DFT results

Task: estimate the PBEsol on HSE06 geometries result for a N interstitial (N$_\text{i}$) in β-Si$_{3}$N$_{4}$ (charge -2, spin 1/2, about C1 symmetry, nucleus: N with 3 Si at 1.70 to 1.83 Å, 2.3 Å from the atom with the most spin) (remark: this charge is never the stable one).
Answer: isotropic ¹⁴N hyperfine coupling a 4.97 MHz, axial ¹⁴N hyperfine coupling b (A∥ = a + 2b) 5.43 MHz, quadrupole coupling eQVzz/h of ¹⁴N -1.81 MHz and net spin on the atom (in its Voronoi cell) 0.101 electrons

Q: What does r2SCAN on HSE06 geometries give for a N-site vacancy (VN) in w-AlN (charge -2, spin 1/2, about Cs symmetry, nucleus: N with 4 Al at 1.85 to 2.04 Å, 2.04 Å from the atom with the most spin) (remark: in a test radical the isotropic part was over 25% off the all-electron value)?
A: The isotropic ¹⁴N hyperfine coupling a is 26.5 MHz and the axial ¹⁴N hyperfine coupling b (A∥ = a + 2b) is 1.75 MHz.